First-principles data

compound & symmetry & case & theory & remark & result \\
\hline
wet-chemical Si-H bond oxidation by aqueous PAA (peracetic acid) in a Si(SiH$_3$)(OH)$_2$-H cluster representing silicon & - & multistep oxidation in 1 M etchant with 3 extra explicit solvent waters & ωB97M-V/SMD//B3LYP-D4 & this method missed its lab check & continuum solvation part of the Gibbs energy barrier at 25 °C -8.8 kJ/mol; zero-point part of the Gibbs energy barrier at 25 °C 6.6 kJ/mol; thermal enthalpy part of the Gibbs energy barrier at 25 °C -4.4 kJ/mol \\
bare AlN(10$\bar{1}$0) surface & - & surface Al atom (bonded to 3 N, and to C of the adsorbate; level with the adsorbate-free surface's top heavy atom) beside intact adsorbed CF2, coverage 1.08 × 10¹⁴ cm⁻² & HSE06 ΔSCF on r2SCAN+rVV10 geometries & its lab check passed, but had no case like this; its calibration, in a metal, may not carry over; at best metastable, as a reacted form is lower & core-level Al 2p3/2 binding energy (from the vacuum level of the adsorbate-free surface, calibrated to one measured line) 77.44 eV \\
the reaction Mo(N(CH3)2)4(NH2)* + H* → Mo(N(CH3)2)3(NH2)* + HN(CH3)2* on Mo/N-terminated β-Mo2N(001) & - & - & RPBE//rev-vdW-DF2 & this method puts whole depositions too far uphill & reaction energy (each species adsorbed separately) -1.42 eV \\
monoclinic ZrO$_2$ & P2$_1$/c, No. 14 & $\mathrm{Ga_{Zr}}$ defect, net charge -1 e & PBEsol (partly with r2SCAN force constants) + T-matrix & not checked against measurements; the defect's scattering is probably a little low; a charged defect's resonance can depend on the cell's size; the host's anharmonic force constants fit less well than usual & lowest resonant phonon-scattering frequency (sharp or broad, from the scattering phase shifts) 3.7 THz \\